scalar-relativistic r2SCAN predicts that a pair of neutral Zn and Pb atoms in vacuum (lowest potential curve found, separated-atom asymptote set to zero) (remark: not checked against measurements; lacks spin-orbit coupling, which matters here) has a pair potential V(r) at r = 1.8 Å of 5.339 eV, a pair potential V(r) at r = 2 Å of 1.614 eV, a pair potential V(r) at r = 2.2 Å of 0.025 eV and a pair potential V(r) at r = 2.4 Å of -0.585 eV.
scalar-relativistic r2SCAN gives an isolated pair of neutral Si and I atoms (lowest electronic state found, relative to the separate atoms) (remark: not checked against measurements) a pair potential V(r) at r = 0.25 Å of 7872.4 eV, a pair potential V(r) at r = 0.3 Å of 5254.5 eV, a pair potential V(r) at r = 0.35 Å of 3627.8 eV, a pair potential V(r) at r = 0.4 Å of 2555.8 eV, a pair potential V(r) at r = 0.45 Å of 1851.9 eV and a pair potential V(r) at r = 0.5 Å of 1381.1 eV.
scalar-relativistic r2SCAN gives a pair of neutral Cu and Xe atoms in vacuum (lowest potential curve found, separated-atom asymptote set to zero) (remark: not checked against measurements) a pair potential V(r) at r = 2.2 Å of 0.516 eV, a pair potential V(r) at r = 2.4 Å of 0.084 eV and a pair potential V(r) at r = 2.6 Å of -0.054 eV.
scalar-relativistic CCSD(T) predicts that a pair of neutral Ne and La atoms in vacuum (lowest potential curve found, separated-atom asymptote set to zero) (remark: not checked against measurements) has a pair potential V(r) at r = 2 Å of 2.059 eV, a pair potential V(r) at r = 2.2 Å of 1.053 eV, a pair potential V(r) at r = 2.4 Å of 0.540 eV, a pair potential V(r) at r = 2.6 Å of 0.318 eV, a pair potential V(r) at r = 2.8 Å of 0.214 eV and a pair potential V(r) at r = 3 Å of 0.156 eV.
scalar-relativistic MP2 predicts that an isolated pair of neutral Sr and Rh atoms (lowest electronic state found, relative to the separate atoms) (remark: not checked against measurements; less sure, as one determinant describes the pair poorly) has a pair potential V(r) at r = 1.8 Å of -0.355 eV, a pair potential V(r) at r = 2 Å of -2.318 eV and a pair potential V(r) at r = 2.2 Å of -2.744 eV.
scalar-relativistic Hartree-Fock gives a pair of neutral Xe and W atoms in vacuum (lowest potential curve found, separated-atom asymptote set to zero) (remark: not checked against measurements; lacks spin-orbit coupling, which matters here) a pair potential V(r) at r = 3.25 Å of 0.301 eV.
scalar-relativistic LDA gives a pair of neutral Ti and Sr atoms in vacuum (lowest potential curve found, separated-atom asymptote set to zero) (remark: not checked against measurements) a pair potential V(r) at r = 1.2 Å of 53.06 eV, a pair potential V(r) at r = 1.3 Å of 34.66 eV, a pair potential V(r) at r = 1.4 Å of 22.50 eV, a pair potential V(r) at r = 1.5 Å of 14.39 eV, a pair potential V(r) at r = 1.6 Å of 9.023 eV and a pair potential V(r) at r = 1.8 Å of 3.299 eV.
scalar-relativistic LDA predicts that a pair of neutral Be and Sc atoms in vacuum (lowest potential curve found, separated-atom asymptote set to zero) (remark: not checked against measurements) has a pair potential V(r) at r = 0.07 Å of 10719.0 eV, a pair potential V(r) at r = 0.1 Å of 6346.5 eV, a pair potential V(r) at r = 0.125 Å of 4473.0 eV, a pair potential V(r) at r = 0.15 Å of 3319.8 eV, a pair potential V(r) at r = 0.2 Å of 2005.0 eV and a pair potential V(r) at r = 0.25 Å of 1289.1 eV.
scalar-relativistic r2SCAN gives a pair of neutral Sn and Hg atoms in vacuum (lowest potential curve found, separated-atom asymptote set to zero) (remark: not checked against measurements) a pair potential V(r) at r = 2.6 Å of -0.528 eV.
scalar-relativistic MP2 gives a pair of neutral C and Os atoms in vacuum (lowest potential curve found, separated-atom asymptote set to zero) (remark: not checked against measurements) a pair potential V(r) at r = 0.2 Å of 7201.9 eV, a pair potential V(r) at r = 0.25 Å of 4405.2 eV, a pair potential V(r) at r = 0.3 Å of 2876.2 eV, a pair potential V(r) at r = 0.35 Å of 1937.5 eV, a pair potential V(r) at r = 0.4 Å of 1338.0 eV and a pair potential V(r) at r = 0.45 Å of 949.2 eV.
scalar-relativistic PBE0 gives an isolated pair of neutral Na and Br atoms (lowest electronic state found, relative to the separate atoms) (remark: not checked against measurements) a pair potential V(r) at r = 0.5 Å of 793.4 eV, a pair potential V(r) at r = 0.6 Å of 465.4 eV, a pair potential V(r) at r = 0.7 Å of 273.1 eV, a pair potential V(r) at r = 0.8 Å of 162.8 eV, a pair potential V(r) at r = 0.9 Å of 100.8 eV and a pair potential V(r) at r = 1 Å of 65.13 eV.
scalar-relativistic LDA gives an isolated pair of neutral Sr and Te atoms (lowest electronic state found, relative to the separate atoms) (remark: not checked against measurements) a pair potential V(r) at r = 0.3 Å of 11476.2 eV, a pair potential V(r) at r = 0.35 Å of 7865.6 eV, a pair potential V(r) at r = 0.4 Å of 5419.8 eV, a pair potential V(r) at r = 0.45 Å of 3851.8 eV, a pair potential V(r) at r = 0.5 Å of 2841.2 eV and a pair potential V(r) at r = 0.6 Å of 1650.7 eV.
scalar-relativistic CCSD(T) gives a pair of neutral Ni and Bi atoms in vacuum (lowest potential curve found, separated-atom asymptote set to zero) (remark: not checked against measurements; lacks spin-orbit coupling, which matters here; less sure, as one determinant describes the pair poorly) a pair potential V(r) at r = 2 Å of 0.134 eV.
scalar-relativistic LDA gives a pair of neutral He and Rh atoms in vacuum (lowest potential curve found, separated-atom asymptote set to zero) (remark: not checked against measurements) a pair potential V(r) at r = 1.3 Å of 1.681 eV, a pair potential V(r) at r = 1.4 Å of 0.556 eV, a pair potential V(r) at r = 1.5 Å of -0.034 eV, a pair potential V(r) at r = 1.6 Å of -0.308 eV, a pair potential V(r) at r = 1.8 Å of -0.405 eV and a pair potential V(r) at r = 2 Å of -0.298 eV.
scalar-relativistic ωB97M-V gives a pair of neutral Kr and Hf atoms in vacuum (lowest potential curve found, separated-atom asymptote set to zero) (remark: not checked against measurements) a pair potential V(r) at r = 0.35 Å of 8853.6 eV, a pair potential V(r) at r = 0.4 Å of 6039.0 eV, a pair potential V(r) at r = 0.45 Å of 4258.4 eV, a pair potential V(r) at r = 0.5 Å of 3062.7 eV, a pair potential V(r) at r = 0.6 Å of 1606.6 eV and a pair potential V(r) at r = 0.7 Å of 898.9 eV.
scalar-relativistic Hartree-Fock predicts that an isolated pair of neutral Zn and Sr atoms (lowest electronic state found, relative to the separate atoms) (remark: not checked against measurements) has a pair potential V(r) at r = 3.25 Å of 0.435 eV and a pair potential V(r) at r = 3.5 Å of 0.263 eV.
scalar-relativistic PBE0 predicts that a pair of neutral N and Kr atoms in vacuum (lowest potential curve found, separated-atom asymptote set to zero) (remark: not checked against measurements) has a pair potential V(r) at r = 0.4 Å of 1027.2 eV, a pair potential V(r) at r = 0.45 Å of 742.6 eV, a pair potential V(r) at r = 0.5 Å of 550.8 eV, a pair potential V(r) at r = 0.6 Å of 323.8 eV, a pair potential V(r) at r = 0.7 Å of 199.8 eV and a pair potential V(r) at r = 0.8 Å of 122.6 eV.
scalar-relativistic ωB97M-V predicts that an isolated pair of neutral Br and Hf atoms (lowest electronic state found, relative to the separate atoms) (remark: not checked against measurements) has a pair potential V(r) at r = 0.8 Å of 514.9 eV, a pair potential V(r) at r = 0.9 Å of 319.4 eV and a pair potential V(r) at r = 1 Å of 203.0 eV.
scalar-relativistic r2SCAN gives a pair of neutral S and Ti atoms in vacuum (lowest potential curve found, separated-atom asymptote set to zero) (remark: not checked against measurements) a pair potential V(r) at r = 0.15 Å of 12026.0 eV, a pair potential V(r) at r = 0.2 Å of 6899.0 eV, a pair potential V(r) at r = 0.25 Å of 4417.1 eV, a pair potential V(r) at r = 0.3 Å of 2967.2 eV, a pair potential V(r) at r = 0.35 Å of 2023.1 eV and a pair potential V(r) at r = 0.4 Å of 1426.6 eV.
scalar-relativistic CCSD(T) predicts that a pair of neutral Sc and Te atoms in vacuum (lowest potential curve found, separated-atom asymptote set to zero) (remark: not checked against measurements) has a pair potential V(r) at r = 0.3 Å of 7227.6 eV, a pair potential V(r) at r = 0.35 Å of 4874.9 eV, a pair potential V(r) at r = 0.4 Å of 3425.8 eV, a pair potential V(r) at r = 0.45 Å of 2493.6 eV, a pair potential V(r) at r = 0.5 Å of 1864.5 eV and a pair potential V(r) at r = 0.6 Å of 1052.6 eV.
scalar-relativistic ωB97M-V predicts that a pair of neutral C and W atoms in vacuum (lowest potential curve found, separated-atom asymptote set to zero) (remark: not checked against measurements; lacks spin-orbit coupling, which matters here) has a pair potential V(r) at r = 1.4 Å of -1.743 eV and a pair potential V(r) at r = 1.5 Å of -3.848 eV.
scalar-relativistic r2SCAN gives a pair of neutral B and La atoms in vacuum (lowest potential curve found, separated-atom asymptote set to zero) (remark: not checked against measurements) a pair potential V(r) at r = 0.15 Å of 9260.9 eV, a pair potential V(r) at r = 0.2 Å of 5346.4 eV, a pair potential V(r) at r = 0.25 Å of 3306.8 eV, a pair potential V(r) at r = 0.3 Å of 2175.0 eV, a pair potential V(r) at r = 0.35 Å of 1510.6 eV and a pair potential V(r) at r = 0.4 Å of 1090.8 eV.
scalar-relativistic MP2 gives a pair of neutral Ag and Pb atoms in vacuum (lowest potential curve found, separated-atom asymptote set to zero) (remark: not checked against measurements) a pair potential V(r) at r = 0.9 Å of 516.5 eV, a pair potential V(r) at r = 1 Å of 328.9 eV and a pair potential V(r) at r = 1.1 Å of 214.1 eV.
scalar-relativistic ωB97M-V gives a pair of neutral Pd and Hg atoms in vacuum (lowest potential curve found, separated-atom asymptote set to zero) (remark: not checked against measurements) a pair potential V(r) at r = 0.4 Å of 8198.3 eV, a pair potential V(r) at r = 0.45 Å of 5710.2 eV, a pair potential V(r) at r = 0.5 Å of 4099.5 eV, a pair potential V(r) at r = 0.6 Å of 2266.1 eV, a pair potential V(r) at r = 0.7 Å of 1306.2 eV and a pair potential V(r) at r = 0.8 Å of 768.5 eV.
scalar-relativistic LDA predicts that an isolated pair of neutral S and Fe atoms (lowest electronic state found, relative to the separate atoms) (remark: not checked against measurements) has a pair potential V(r) at r = 0.2 Å of 7939.4 eV, a pair potential V(r) at r = 0.25 Å of 5023.7 eV, a pair potential V(r) at r = 0.3 Å of 3280.9 eV, a pair potential V(r) at r = 0.35 Å of 2225.5 eV, a pair potential V(r) at r = 0.4 Å of 1551.5 eV and a pair potential V(r) at r = 0.45 Å of 1108.9 eV.
scalar-relativistic ωB97M-V predicts that a pair of neutral Mo and W atoms in vacuum (lowest potential curve found, separated-atom asymptote set to zero) (remark: not checked against measurements; lacks spin-orbit coupling, which matters here) has a pair potential V(r) at r = 1.1 Å of 126.9 eV, a pair potential V(r) at r = 1.2 Å of 74.21 eV, a pair potential V(r) at r = 1.3 Å of 42.05 eV, a pair potential V(r) at r = 1.4 Å of 22.40 eV, a pair potential V(r) at r = 1.5 Å of 10.61 eV and a pair potential V(r) at r = 1.6 Å of 3.800 eV.
scalar-relativistic MP2 gives a pair of neutral Ba and Pb atoms in vacuum (lowest potential curve found, separated-atom asymptote set to zero) (remark: not checked against measurements; lacks spin-orbit coupling, which matters here) a pair potential V(r) at r = 1.2 Å of 171.7 eV, a pair potential V(r) at r = 1.3 Å of 117.1 eV, a pair potential V(r) at r = 1.4 Å of 81.12 eV, a pair potential V(r) at r = 1.5 Å of 56.66 eV, a pair potential V(r) at r = 1.6 Å of 39.69 eV and a pair potential V(r) at r = 1.8 Å of 19.29 eV.
scalar-relativistic ωB97M-V predicts that a pair of neutral Mn and Sb atoms in vacuum (lowest potential curve found, separated-atom asymptote set to zero) (remark: not checked against measurements) has a pair potential V(r) at r = 1.3 Å of 47.27 eV, a pair potential V(r) at r = 1.4 Å of 31.09 eV, a pair potential V(r) at r = 1.5 Å of 20.52 eV, a pair potential V(r) at r = 1.6 Å of 13.44 eV, a pair potential V(r) at r = 1.8 Å of 5.238 eV and a pair potential V(r) at r = 2 Å of 1.606 eV.
scalar-relativistic LDA gives a pair of neutral Ar and Ba atoms in vacuum (lowest potential curve found, separated-atom asymptote set to zero) (remark: not checked against measurements) a pair potential V(r) at r = 0.6 Å of 988.1 eV, a pair potential V(r) at r = 0.7 Å of 599.4 eV, a pair potential V(r) at r = 0.8 Å of 389.8 eV, a pair potential V(r) at r = 0.9 Å of 264.4 eV, a pair potential V(r) at r = 1 Å of 184.0 eV and a pair potential V(r) at r = 1.1 Å of 128.4 eV.
scalar-relativistic PBE0 predicts that a pair of neutral Be and Ge atoms in vacuum (lowest potential curve found, separated-atom asymptote set to zero) (remark: not checked against measurements) has a pair potential V(r) at r = 0.8 Å of 62.03 eV, a pair potential V(r) at r = 0.9 Å of 40.56 eV, a pair potential V(r) at r = 1 Å of 27.42 eV, a pair potential V(r) at r = 1.1 Å of 18.91 eV, a pair potential V(r) at r = 1.2 Å of 12.89 eV and a pair potential V(r) at r = 1.3 Å of 8.530 eV.
scalar-relativistic CCSD(T) gives a pair of neutral Be and P atoms in vacuum (lowest potential curve found, separated-atom asymptote set to zero) (remark: not checked against measurements) a pair potential V(r) at r = 1.3 Å of 6.321 eV, a pair potential V(r) at r = 1.4 Å of 3.557 eV, a pair potential V(r) at r = 1.5 Å of 1.533 eV, a pair potential V(r) at r = 1.6 Å of 0.270 eV and a pair potential V(r) at r = 1.8 Å of -0.596 eV.
scalar-relativistic Hartree-Fock predicts that a pair of neutral H and Br atoms in vacuum (lowest potential curve found, separated-atom asymptote set to zero) (remark: not checked against measurements) has a pair potential V(r) at r = 0.05 Å of 6786.6 eV, a pair potential V(r) at r = 0.07 Å of 4252.8 eV, a pair potential V(r) at r = 0.1 Å of 2496.0 eV, a pair potential V(r) at r = 0.125 Å of 1741.8 eV, a pair potential V(r) at r = 0.15 Å of 1268.2 eV and a pair potential V(r) at r = 0.2 Å of 726.0 eV.